Ge4C (R-3m), As substituting for Ge (site 3 of 4), 1 in 24 | GFN1-xTB (tight binding) | DOS within ~0.4 eV of EF: 0.146 states/eV per atom
CCoLa2Pd (P4/mmm, No. 123), substitutional Cd impurity at the Pd site, 1 in 6 | LDA | DOS within ~0.4 eV of EF: 0.593 states/eV per atom
AlC2Zr3 MAX phase, substitutional Ge impurity at the C site, 1 in 12 | HSE12s | DOS within ~0.4 eV of EF: 0.249 states/eV per atom
Al3Pd2Y (P6/mmm, No. 191), neutral Y vacancy defect, 54-atom cell | HSE06 | DOS within ~0.4 eV of EF: 0.363 states/eV per atom
C3OZr4 (Cmmm, No. 65), substitutional P impurity at the O site, 1 in 4 | WC | DOS within ~0.4 eV of EF: 0.258 states/eV per atom
AlFr2Sb2 (C2/c, No. 15), substitutional Pb impurity at the Al site, 1 in 6 | HISS (remark: doubtful: the average over energy may be far from the value at the Fermi level itself, and can even change the other way) | DOS within ~0.4 eV of EF: 0.649 states/eV per atom
ordered W0.375Mo0.625 (Im-3m, No. 229), substitutional Pb impurity at the Mo site (next to 8 Mo), 1 in 20 | r2SCAN+rVV10 | DOS within ~0.4 eV of EF: 0.488 states/eV per atom
ordered YPt2Ge1.5Si0.5 (P-4m2, No. 115), neutral antisite Si on the Pt sublattice (site 2 of 3), 30-atom cell | HSEsol | DOS within ~0.4 eV of EF: 0.303 states/eV per atom